Q: What does PBE give for the (010) surface plane of titanium orthosilicate (space group Pmn2_1) (9.0 Å thick film)?
A: The surface energy is 0.55 J m-2.

Q: What does PBE give for the (100) surface of Pd2InSb (space group Pmma) (5.3 Å film)?
A: The surface energy is 0.51 J m-2.

Q: What does LDA give for the (001) surface plane of ordered Sc0.8In0.2N (space group I4/m) (9.1 Å thick film) (remark: doubtful: it includes the strain energy of another functional's geometry)?
A: The surface energy is 1.41 J m-2.

Task: estimate the PBE result for the (10-10) surface plane of molybdenum mononitride (space group P6_3/mmc) (9.9 Å thick film).
Answer: surface energy 1.89 J m-2

Task: estimate the LDA result for the (100) surface plane of HPbOBr (space group Pnma) (3.6 Å thick film).
Answer: surface energy 0.45 J m-2

Q: What does PBEsol give for the (11-20) surface plane of AuCuSnBi (space group P3m1) (6.5 Å thick film)?
A: The surface energy is 0.74 J m-2.

Task: estimate the PET-OMat-S (machine-learned potential) result for the (100) surface plane of TiVO4 (space group P-42_1m) (9.1 Å thick film).
Answer: surface energy 0.69 J m-2

Q: What does PBE give for the (11-20) surface plane of zinc germanium nitride (space group P3m1) (7.9 Å thick film) (remark: doubtful: it includes the strain energy of another functional's geometry)?
A: The surface energy is 1.07 J m-2.

Q: What does LDA give for the (100) surface of VNbO4 (space group P-421m) (7.0 Å film) (remark: doubtful: it includes the strain energy of another functional's geometry)?
A: The surface energy is 1.40 J m-2.

Q: What does PET-OMat-S (machine-learned potential) give for the (10-10) surface plane of RhCo (space group R-3m) (3.8 Å thick film)?
A: The surface energy is 2.26 J m-2.

Q: What does MACE-MPA-0 (machine-learned potential) give for the (100) surface plane of eta2-AlCu (10.8 Å thick film)?
A: The surface energy is 1.42 J m-2.

Q: What does PET-OMAD-S+D3(BJ) (machine-learned potential) give for the (100) surface plane of ordered Ga0.5Al0.5N (space group Pmn2_1) (9.5 Å thick film)?
A: The surface energy is 2.54 J m-2.

Task: estimate the SevenNet-l3i5 (machine-learned potential) result for the (11-20) surface of IrAl3 (space group R-3m) (5.8 Å film).
Answer: surface energy 1.23 J m-2

Task: estimate the PET-MAD-S 1.6 (machine-learned potential) result for the (10-10) surface of Ti3CN2 (space group P-3m1) (10.5 Å film).
Answer: surface energy 3.45 J m-2

Q: What does rigid-ion Morse (force field) give for the (0001) surface of hexagonal Gd2O3 (space group P-3m1) (17.5 Å film)?
A: The surface energy is 0.55 J m-2.

Task: estimate the PBEsol result for the (10-10) surface plane of delafossite copper indium oxide (space group R-3m) (4.8 Å thick film).
Answer: surface energy 1.45 J m-2